DFT results

Compound; Space group; System; Theory; Remark; Energy of substitution [eV]
orthorhombic ordered ScSe0.75S0.25; #65; Cl-on-Se substitution (site 2 of 2), 1 in 12; SG4; doubtful: it includes the strain energy of another functional's geometry; 1.09
chalcopyrite AgAlSe2; -; Zr-on-Al substitution, 1 in 10; r²SCAN+rVV10; -; 0.27
monoclinic Ge4Nb3Ti3; #5; Al-on-Ge substitution (site 1 of 3), 1 in 12; r²SCAN+SOC; doubtful: it includes the strain energy of another functional's geometry; 0.73
Ga5Al3As7Sb; Pm; Sn substituting for Al (site 1 of 3), 1 in 6; LDA; doubtful; 1.52
cubic AgLaYZn; #216; Li-on-Ag substitution, 1 in 8; r²SCAN+rVV10; doubtful: it includes the strain energy of another functional's geometry; 0.57
tetragonal Cu2Se4SnZn; #121; Na-on-Sn substitution, 1 in 4; MACE-MPA-0 (machine-learned potential); -; 0.38
B2 AlPd; -; Au-on-Pd substitution, 1 in 16; HSE06; -; 1.34
trigonal Cu2Pt7; #162; Ag-on-Cu substitution, 1 in 6; r2SCAN; -; 0.56
tetragonal CdMgO4Zn2; #111; Al-on-Mg substitution, 1 in 4; r²SCAN+D3(BJ)-ATM+SOC; doubtful; -0.80
tetragonal CuRu2Ti3; #123; Au-on-Cu substitution, 1 in 4; r2SCAN; -; -0.52
orthorhombic Cu3PSe4; #31; Sn-on-P substitution, 1 in 4; LDA; doubtful: it includes the strain energy of another functional's geometry; -0.68
SiO2; P6322; Re substituting for Si, 1 in 12; PET-OMat-S (machine-learned potential); doubtful: the cell's symmetry or starting geometry may have kept it from a lower structure; 7.40
pyrite-type GeN2; Pa-3; Si substituting for N, 1 in 16; PBEsol; -; 4.03
tetragonal Au6CrIn; #123; Co-on-Cr substitution, 1 in 4; r²SCAN+rVV10; not the ground state; 0.70
wolframite-type NbO4Sc; #13; Ag-on-Sc substitution, 1 in 4; HSE06; -; 11.41
Y2Pd6P3; P31m; S substituting for P, 1 in 9; r²SCAN+D3(BJ)-ATM; -; 0.43
cubic Ir7Ru; #225; Pt-on-Ir substitution (next to 12 Ir), 1 in 28; r2SCAN; -; 0.24
TaPd3; P21/m; Ni substituting for Pd (site 4 of 4), 1 in 24; r2SCAN; -; 0.44
orthorhombic perovskite CaO3Zr; -; Ru-on-Zr substitution, 1 in 8; LDA; doubtful: it includes the strain energy of another functional's geometry; 7.99
cubic CuHfInNi; #216; Sc-on-Hf substitution, 1 in 8; HSE06; doubtful: it includes the strain energy of another functional's geometry; -0.30
PdSi3P4; I-42m; Ge substituting for Si (site 2 of 2), 1 in 12; MACE-MPA-0+D3(BJ) (machine-learned potential); -; 0.37
trigonal Hf3SSe7Zr; #156; Sb-on-Se substitution (site 7 of 7), 1 in 21; rVV10; -; 2.52
tetragonal Br4I2K2Te; #87; Se-on-Te substitution, 1 in 4; r2SCAN; -; 1.23
Ge-III; -; Pd substitutional (site 1 of 2), 1 in 48; r2SCAN; -; 0.84
tetragonal CdMg2Te5Zn2; #119; Cu-on-Mg substitution, 1 in 10; PET-MAD-S 1.6 (machine-learned potential); -; 2.07
full-Heusler AlCo2Fe; -; Si-on-Al substitution, 1 in 8; r²SCAN+rVV10; -; -0.47
monoclinic Ni3Si4Ti2; #14; Zr-on-Ti substitution, 1 in 8; SevenNet-l3i5 (machine-learned potential); -; -0.36
monoclinic Ni2Si2TiW; #11; Mn-on-Ni substitution (site 2 of 2), 1 in 8; HSE06; -; 1.95
YScInN3; P2/m; O substituting for N (next to 3 In, 1 Sc and 2 Y), 1 in 12; MACE-MPA-0 (machine-learned potential); -; -3.22
Ga5P4Sb; Cm; Pb substituting for Ga (site 3 of 5), 1 in 15; HSE06; doubtful: it includes the strain energy of another functional's geometry; 2.49
cubic perovskite FeO3Sr; -; Ru-on-Fe substitution, 1 in 7; r2SCAN; -; 0.95
rhombohedral BaBiO3; -; P-on-O substitution, 1 in 18; r²SCAN+D3(BJ); doubtful: it includes the strain energy of another functional's geometry; 5.12